First-principles data

r²SCAN+rVV10 run on FrZnI₃ [Cmc2₁, no. 36], at 300 K finished: force from third-order IFCs as % of that from second-order IFCs at classical thermal displacements = 27, Γ_4ph as a percentage of Γ_total for heat-carrying phonons = 25, coherences' conductivity κ_C as a percentage of total lattice thermal conductivity = 29
DFT-r2SCAN run on PdSiF₆ [R3̄, no. 148], at 600 K finished: force from third-order IFCs as % of that from second-order IFCs at classical thermal displacements = 22, Γ_4ph as a percentage of Γ_total for heat-carrying phonons = 26, coherences' conductivity κ_C as a percentage of total lattice thermal conductivity = 10
DFT-r2SCAN run on SrScO(AsO4) [C2/c], at 600 K finished: force from third-order IFCs as % of that from second-order IFCs at classical thermal displacements = 23, Γ_4ph as a percentage of Γ_total for heat-carrying phonons = 23, coherences' conductivity κ_C as a percentage of total lattice thermal conductivity = 37
r²SCAN+rVV10 run on beta-HfNBr [R-3m], at 300 K finished: force from third-order IFCs as % of that from second-order IFCs at classical thermal displacements = 13, Γ_4ph as a percentage of Γ_total for heat-carrying phonons = 8, coherences' conductivity κ_C as a percentage of total lattice thermal conductivity = 0.00
r²SCAN+rVV10 run on BaMgS₂ [Pmmn, no. 59], at 300 K finished: force from third-order IFCs as % of that from second-order IFCs at classical thermal displacements = 19, Γ_4ph as a percentage of Γ_total for heat-carrying phonons = 8, coherences' conductivity κ_C as a percentage of total lattice thermal conductivity = 5
r²SCAN+U+rVV10 run on γ-FeO(OH) [Cmc2₁, no. 36], at 600 K finished: force from third-order IFCs as % of that from second-order IFCs at classical thermal displacements = 27, Γ_4ph as a percentage of Γ_total for heat-carrying phonons = 13, coherences' conductivity κ_C as a percentage of total lattice thermal conductivity = 6
DFT-r2SCAN run on ilmenite-type MgSnO₃ [R3̄, no. 148], at 300 K finished: force from third-order IFCs as % of that from second-order IFCs at classical thermal displacements = 14, Γ_4ph as a percentage of Γ_total for heat-carrying phonons = 3, coherences' conductivity κ_C as a percentage of total lattice thermal conductivity = 2
r²SCAN+rVV10 run on PdSnSe₃ [C2/m, no. 12], at 600 K finished: force from third-order IFCs as % of that from second-order IFCs at classical thermal displacements = 26, Γ_4ph as a percentage of Γ_total for heat-carrying phonons = 27, coherences' conductivity κ_C as a percentage of total lattice thermal conductivity = 4